Crystal & Case & Method & Remark & Result \\
\hline
substitutional Cl on the O site in amorphous In-Ga-O (In:Ga = 1:5) & at an O site originally bonded to Ga at 1.85 Å, Ga at 1.90 Å, Ga at 1.91 Å & hybrid DFT (HSE06) & a learned potential made the glass; not checked against measurements; one site in one model; includes a lasting rearrangement of the glass & energy of reaction of ½Cl2 with the oxygen vacancy of charge 0 to give a filled site of charge +1 (Fermi level at the bottom of the conduction band, negative if energetically favourable) -0.87 eV; energy of reaction of ½Cl2 with the oxygen vacancy of charge +2 to give a filled site of charge +1 (Fermi level at the bottom of the conduction band, negative if energetically favourable) -1.41 eV \\
substitutional Cl on the O site in amorphous In-Zn-O (In:Zn = 1:3) & at an O site originally bonded to Zn at 1.92 Å, Zn at 2.15 Å, In at 2.17 Å, In at 2.43 Å & hybrid DFT (HSE06) & a learned potential made the glass; not checked against measurements; one site in one model; includes a lasting rearrangement of the glass & energy of reaction of ½Cl2 with the oxygen vacancy of charge 0 to give a filled site of charge +1 (Fermi level at the bottom of the conduction band, negative if energetically favourable) -1.88 eV; energy of reaction of ½Cl2 with the oxygen vacancy of charge +2 to give a filled site of charge +1 (Fermi level at the bottom of the conduction band, negative if energetically favourable) -1.75 eV \\
N on O's site in amorphous Ga-Zn oxide (Ga:Zn = 1:2) & mean over sites & hybrid DFT (HSE06) & a learned potential made the glass; not checked against measurements, and a related check on crystals missed & energy of reaction of ½N2 with the oxygen vacancy of charge 0 to give a filled site of charge -1 (Fermi level at the bottom of the conduction band, negative if energetically favourable) -0.06 eV; energy of reaction of ½N2 with the oxygen vacancy of charge +2 to give a filled site of charge -1 (Fermi level at the bottom of the conduction band, negative if energetically favourable) -1.02 eV \\